DFT results

Compound  Space group  Case  Method  Remark  Conduction band minimum below the vacuum level [eV]  measured
Pb₇SnTe₈  Fm3̄m  (311)-oriented surface, outermost layer a half-occupied layer of Pb, subsurface 4 Te, from the bulk band edges  r2SCAN+rVV10  -  3.65  -
wurtzite AlN  P6₃mc  (112̄0)-oriented surface, outermost layer AlN, subsurface AlN, from the bulk band edges  HSE06  -  1.06  AlN (P63mc): electron affinity 1.9 eV
TlTbS₂  R3̄m  (101̄10)-oriented surface, outermost layer S, subsurface TlTb, from the bulk band edges  r2SCAN+rVV10  4f levels left out  3.00  -
Cs₃SmP₂S₈  P2₁/c  (001)-oriented surface, outermost layer Cs, subsurface S, from the bulk band edges  r2SCAN+rVV10  4f levels left out  1.72  -
Rb₂KFeF₆  Fm3̄m  (100)-oriented surface, outermost layer a half-occupied layer of Rb, subsurface F, from the bulk band edges  r2SCAN+U  -  1.78  -
chalcopyrite CdSiAs₂  -  (101)-oriented surface, outermost layer a half-occupied layer of As, subsurface Cd, from the bulk band edges  HSE06  -  3.45  CdSiAs2 (chalcopyrite, I-42d): electron affinity 3.85 eV
Ba2NH  R-3m  (0001) surface, ending in half a plane of H over Ba, from the bulk band edges  HSE06  -  1.93  -
ordered Sr₀.₅Ca₀.₅O  I4₁/amd  (101)-oriented surface, outermost layer SrO, subsurface CaO, from the bulk band edges  r2SCAN  -  -0.37  -
ordered AlSb₀.₅As₀.₅  I4̄2d  (101)-oriented surface, outermost layer a half-occupied layer of Sb, subsurface Al, from the bulk band edges  HSE06  -  3.38  -
Cd3BeS4  I-42m  (102) surface, ending in S over Cd3BeS2, from the bulk band edges  HSE06  -  4.02  -
ordered CdTe₀.₇₅S₀.₂₅  Pmn2₁  (110)-oriented surface, outermost layer CdS, subsurface CdTe, from the bulk band edges  r2SCAN+rVV10  -  4.36  -
Na3Ca2BiO6  Fddd  (001) surface, ending in Na over CaO2, from the bulk band edges  HSE06  -  2.04  -